r2SCAN+rVV10 gives monoclinic MoMgSe4 (C2/c) ((010) plane strained biaxially by +1.5%) (remark: without LO-TO splitting) a top zone-centre optical mode of 335 1/cm.
r²SCAN gives tetragonal LiPtTi4 (P4/mmm) (remark: without LO-TO splitting) a top zone-centre optical mode of 389 1/cm.
PET-MAD-S 1.6 (machine-learned potential) gives tetragonal MgAuCaSi2 (I-4m2) (remark: without LO-TO splitting) a top zone-centre optical mode of 449 1/cm.
PET-MAD-S 1.6 (machine-learned potential) gives rhombohedral ordered Rb0.8Cs0.2H (R-3m) (remark: without LO-TO splitting) a top zone-centre optical mode of 737 1/cm.
PET-OMat-S (machine-learned potential) predicts that tetragonal CuTaTi (P4/nmm) (remark: without LO-TO splitting) has a top zone-centre optical mode of 245 1/cm.
PBEsol predicts that tetragonal Zn2TiSi (P4/mmm) (remark: without LO-TO splitting) has a top zone-centre optical mode of 340 1/cm.
PET-OMAD-S (machine-learned potential) predicts that rhombohedral TlAsTe2 (R3m) (remark: without LO-TO splitting) has a top zone-centre optical mode of 175 1/cm.
HSE06 predicts that rhombohedral CaHOF (R3m) (under biaxial strain of +1.6% in the (0001) plane, other dimensions fixed) (remark: without LO-TO splitting) has a top zone-centre optical mode of 3733 1/cm.
r²SCAN gives orthorhombic PbNb5 (Cmmm) (remark: without LO-TO splitting) a top zone-centre optical mode of 233 1/cm.
HSE06 predicts that tetragonal GaAl4NAs4 (I-4) (remark: without LO-TO splitting) has a top zone-centre optical mode of 583 1/cm.
LDA gives ZnY3N (Pmmm) (remark: without LO-TO splitting) a top zone-centre optical mode of 466 1/cm.
PBEsol predicts that cubic InCo2Ta (Fm-3m) (remark: without LO-TO splitting) has a top zone-centre optical mode of 217 1/cm.
rVV10 predicts that trigonal ordered WSe1.5Te0.5 (P3m1) (remark: without LO-TO splitting) has a top zone-centre optical mode of 283 1/cm.
rev-vdW-DF2 gives 1T-HfSe2 (P-3m1) (ε_[0001] = +0.5%, uniaxial) (remark: without LO-TO splitting) a top zone-centre optical mode of 215 1/cm.
PBEsol predicts that Mg2Zn3O5 (I4/mmm) (+3% biaxial strain in the (001) plane) (remark: without LO-TO splitting) has a top zone-centre optical mode of 610 1/cm.
r²SCAN gives monoclinic GaIn5As2Sb4 (C2) ((001) plane strained biaxially by +3%) (remark: without LO-TO splitting) a top zone-centre optical mode of 204 1/cm.